{"compound": "non-polar orthorhombic (Pbcn) ZrO2 with Se on 3.12% of the anion sites", "system": "Zr32O62Se2 supercell, zero stress", "method": "HSE06 on r2SCAN+rVV10 geometries", "remark": "not checked against measurements", "total energy relative to the ferroelectric orthorhombic phase (Pca21) [meV per formula unit]": 6.1}
{"compound": "Ca/Ta-codoped HfO2 in the antipolar Pbca phase, 3.12 cation% Ca and 6.25 cation% Ta", "system": "stress-free, Hf29Ta2CaO64 SQS supercell, one configuration", "method": "r2SCAN+rVV10", "remark": "not checked against measurements", "total energy relative to the ferroelectric orthorhombic phase (Pca21) [meV per formula unit]": -19.7}
{"compound": "monoclinic (P21/c) ZrO2 with Na on 6.25% of the cation sites and compensating vacancies on 4.69% of the O sites", "system": "stress-free, one quasi-random Zr30Na2O61 cell", "method": "HSE06 on r2SCAN+rVV10 geometries", "remark": "not checked against measurements", "total energy relative to the ferroelectric orthorhombic phase (Pca21) [meV per formula unit]": -67.8}
{"compound": "antipolar orthorhombic (Pbca) HfO2 with La on 12.5% of the cation sites and compensating vacancies on 3.12% of the O sites, with the dopants filling adjacent cation planes in turn, normal to the polar phase's a axis", "system": "Hf28La4O62 supercell, zero stress", "method": "LDA", "remark": "not checked against measurements", "total energy relative to the ferroelectric orthorhombic phase (Pca21) [meV per formula unit]": -18.3}
{"compound": "antipolar Hf0.5Zr0.5O2 (orthorhombic, Pbca, No. 61) with site occupancies of 3.12% Al (cation) and 1.56% H (anion)", "system": "stress-free, Zr16Hf15AlO63H SQS supercell, one configuration", "method": "PBEsol", "remark": "not checked against measurements", "total energy relative to the ferroelectric orthorhombic phase (Pca21) [meV per formula unit]": -7.7}
{"compound": "Hf0.5Zr0.5O2:Sc,W (12.5 and 6.25 cat%, respectively) in the monoclinic P21/c phase", "system": "stress-free, Hf13Zr13Sc4W2O64 SQS supercell, one configuration", "method": "PBEsol", "remark": "not checked against measurements", "total energy relative to the ferroelectric orthorhombic phase (Pca21) [meV per formula unit]": -63.5}
{"compound": "Si-doped t-Hf0.5Zr0.5O2 (P42/nmc) with 3.12% cation substitution and 3.12% of O sites vacant, the vacancies left uncompensated", "system": "stress-free, Zr16Hf15SiO62 SQS supercell, one configuration", "method": "HSE06 on r2SCAN+rVV10 geometries", "remark": "the same calculation in r2SCAN+rVV10 missed its lab check", "total energy relative to the ferroelectric orthorhombic phase (Pca21) [meV per formula unit]": 20.6}
{"compound": "antipolar orthorhombic (Pbca) Hf0.5Zr0.5O2 with Se on 1.56% of the anion sites", "system": "stress-free, Hf16Zr16O63Se SQS supercell, one configuration", "method": "r2SCAN", "remark": "not checked against measurements", "total energy relative to the ferroelectric orthorhombic phase (Pca21) [meV per formula unit]": -13.3}
{"compound": "ZrO2:Y,Mo (6.25 and 3.12 cat%, respectively) in the monoclinic P21/c phase", "system": "stress-free, Zr29Y2MoO64 SQS supercell, one configuration", "method": "LDA", "remark": "not checked against measurements", "total energy relative to the ferroelectric orthorhombic phase (Pca21) [meV per formula unit]": -32.0}
{"compound": "antipolar orthorhombic (Pbca) Hf0.5Zr0.5O2 with K on 6.25% of the cation sites and compensating vacancies on 4.69% of the O sites", "system": "stress-free, one quasi-random Hf15Zr15K2O61 cell", "method": "LDA", "remark": "not checked against measurements; a more distorted form of the stress-free polar phase is lower", "total energy relative to the ferroelectric orthorhombic phase (Pca21) [meV per formula unit]": -26.6}
{"compound": "tetragonal (P42/nmc) Hf0.75Zr0.25O2 with Mg on 6.25% of the cation sites and compensating vacancies on 3.12% of the O sites", "system": "stress-free, one quasi-random Hf23Zr7Mg2O62 cell", "method": "HSE06 on r2SCAN+rVV10 geometries", "remark": "the same calculation in r2SCAN+rVV10 missed its lab check; the tetragonal cell is distorted, and is tetragonal only on average", "total energy relative to the ferroelectric orthorhombic phase (Pca21) [meV per formula unit]": 7.1}
{"compound": "tetragonal (P42/nmc) HfO2 doped with Sr on 3.12% of the cation sites, with compensating vacancies on 1.56% and uncompensated vacancies on 3.12% of the O sites", "system": "stress-free, Hf31SrO61 SQS supercell, one configuration", "method": "LDA", "remark": "the same calculation in r2SCAN+rVV10 missed its lab check; the tetragonal cell is distorted, and is tetragonal only on average", "total energy relative to the ferroelectric orthorhombic phase (Pca21) [meV per formula unit]": 30.0}